ordered GaTe0.25Se0.75 (space group Pmn21), neutral Se vacancy (site 1 of 3), relative to the pure elements, supercell of 32 atoms | SevenNet-0+D3(BJ) (machine-learned potential) | ΔEf 2.45 eV
ZrNiSi (space group Pnma), neutral P at an interstitial site, relative to the pure elements, supercell of 24 atoms | r2SCAN | ΔEf 1.39 eV
Ba3Mg2Cu2Sb4 (space group P-3m1), neutral Ba vacancy (9-fold site), relative to the pure elements, supercell of 44 atoms | HSE06 (remark: doubtful: it includes the strain energy of another functional's geometry) | ΔEf 4.54 eV
Cd4Hg2S3Se3 (space group Pmm2), neutral Cd vacancy (site 4 of 4), relative to the pure elements, supercell of 24 atoms | r2SCAN | ΔEf 4.23 eV
H4CoO2Br2 (space group C2/m), neutral H vacancy, relative to the pure elements, supercell of 27 atoms | HSE06 (remark: doubtful: it includes the strain energy of another functional's geometry) | ΔEf 2.56 eV
GeSi4C2 (space group Cm), neutral Si vacancy (site 1 of 8), 42-atom cell, from the pure elements | LDA (remark: doubtful: it includes the strain energy of another functional's geometry) | ΔEf 0.17 eV
EuMo6Se8 (space group R-3), neutral Se vacancy (3-fold site), 30-atom cell, from the pure elements | r2SCAN (remark: doubtful: it includes the strain energy of another functional's geometry) | ΔEf 2.54 eV
Mn3Cu3Se8 (space group R-3m), neutral Cu vacancy (4-fold site), 28-atom cell, from the pure elements | r2SCAN | ΔEf 0.74 eV
V2Pt9Zn (space group P4/mmm), neutral Zn vacancy, relative to the pure elements, supercell of 48 atoms | PBEsol | ΔEf 2.04 eV
HfRh6Ga (space group P4/mmm), neutral Rh vacancy (site 1 of 2), relative to the pure elements, supercell of 32 atoms | r2SCAN+D3(BJ)-ATM | ΔEf 2.07 eV
HfCoP (space group Pnma), neutral P vacancy, relative to the pure elements, supercell of 24 atoms | r2SCAN+rVV10 | ΔEf 4.70 eV
Co3Ni2O8 (space group C2/m), neutral O vacancy (next to 2 Co and 1 Ni), relative to the pure elements, supercell of 26 atoms | r2SCAN | ΔEf 2.43 eV
La2Ag3Zn4In (space group P-4m2), neutral Ag vacancy (4-fold site), relative to the pure elements, supercell of 30 atoms | MACE-MPA-0 (machine-learned potential) | ΔEf 0.92 eV
Sc6PtSe2 (space group P-62m), neutral Sc vacancy (11-fold site), relative to the pure elements, supercell of 27 atoms | optB88-vdW (remark: doubtful: it includes the strain energy of another functional's geometry) | ΔEf 0.98 eV
In4AlP3As2 (space group Imm2), neutral P vacancy (next to 2 Al and 2 In), 30-atom cell, from the pure elements | HSE06 (remark: doubtful: it includes the strain energy of another functional's geometry) | ΔEf 3.70 eV
Sc3Al3N2O6 (space group C2/m), neutral N vacancy, relative to the pure elements, supercell of 28 atoms | AM05 (remark: doubtful: it includes the strain energy of another functional's geometry) | ΔEf 4.25 eV
Tl2CdMnF6 (space group Fm-3m), neutral Mn-on-Tl antisite, 30-atom cell, from the pure elements | PBEsol | ΔEf 2.56 eV
Cd6S5Se (space group C2), neutral S vacancy (site 2 of 3), 36-atom cell, from the pure elements | PBEsol (remark: doubtful: it relaxed to a cell whose proportions differ from the given one's by over 8%) | ΔEf 2.66 eV
Cd3ZnS2Se2 (space group Amm2), neutral S vacancy (4-fold site), 32-atom cell, from the pure elements | PBEsol | ΔEf 1.25 eV
ordered Ge0.1875Si0.8125 (space group C2), neutral Si vacancy (site 4 of 7), 48-atom supercell, Ge-rich conditions | LDA (remark: doubtful: it includes the strain energy of another functional's geometry) | ΔEf 3.72 eV
Sn2AsTe (space group P-3m1), neutral Sn antisite on the As site (site 1 of 2), relative to the pure elements, supercell of 36 atoms | MACE-MPA-0 (machine-learned potential) | ΔEf 0.20 eV
Mg2ScCu (space group P4mm), neutral Cu antisite on the Sc site, relative to the pure elements, supercell of 32 atoms | PBEsol | ΔEf 0.97 eV
Ge7SSe2Te4 (space group Cm), neutral Ge vacancy (site 4 of 7), relative to the pure elements, supercell of 42 atoms | HSE06 (remark: doubtful: it includes the strain energy of another functional's geometry) | ΔEf 0.31 eV
Sc3Au2CuZn3 (space group P31m), neutral Sc antisite on the Au site, relative to the pure elements, supercell of 27 atoms | HSE06 (remark: doubtful: it includes the strain energy of another functional's geometry) | ΔEf 3.04 eV
Cs3MnH5 (space group I4/mcm), neutral Mn vacancy, 36-atom cell, from the pure elements | r2SCAN | ΔEf 5.22 eV
Zr4InGeN2 (space group P-6m2), neutral Ge antisite on the In site, relative to the pure elements, supercell of 32 atoms | r2SCAN+D3(BJ) | ΔEf 0.13 eV
Ba2CaPt7Al2 (space group R-3m), neutral Al vacancy, 48-atom cell, from the pure elements | PET-OMat-S (machine-learned potential) | ΔEf 2.46 eV
MgLaZn2In (space group I-4m2), neutral Mg antisite on the Zn site, relative to the pure elements, supercell of 25 atoms | LDA (remark: doubtful: it includes the strain energy of another functional's geometry) | ΔEf 0.51 eV
perovskite caesium calcium hydride (space group Pm-3m), neutral Li at an interstitial site, relative to the pure elements, supercell of 40 atoms | rVV10 (remark: doubtful: it includes the strain energy of another functional's geometry) | ΔEf 1.02 eV
In2Ga2STe3 (space group R3m), neutral Ga antisite on the Te site (next to 6 Ga), relative to the pure elements, supercell of 32 atoms | HSE06 (remark: doubtful: it includes the strain energy of another functional's geometry) | ΔEf 1.05 eV
Ag2CuAl9 (space group P-3), neutral Cu antisite on the Ag site, relative to the pure elements, supercell of 36 atoms | PBEsol | ΔEf -0.20 eV
Li2MoOF5 (space group Cm), neutral F vacancy (site 2 of 3), relative to the pure elements, supercell of 27 atoms | r2SCAN | ΔEf 5.13 eV